First-principles data

Formula; Case; Method; Remark; avg. energy of the Ta d level in the CB (vs. VBM) [eV]; Energy above the valence band edge of the bottom of the conduction-band Ta d level [eV]; E_top − E_VBM for the Ta d level in the conduction band [eV]; Fractional occupation of the Ta d level in the conduction band [%]; Projection of the conduction-band Ta d level onto the Ta atom [%]
Zn2SnO4 (P4122) doped to 3.1×10²¹ cm⁻³ with Ta on the Sn sublattice (25% of sites); without spin-orbit coupling, periodic arrangement of neutral dopant atoms, undoped bulk r2SCAN cell dimensions; HSE06 on r2SCAN geometries; not checked against measurements; 5.72; 5.24; 6.09; 0.0; 63